| Formula | Symmetry | Theory | Volume [A^3/atom] |
|---|---|---|---|
| zinc-blende Ge0.5Si0.5 | F-43m | HSE06 | 21.4 |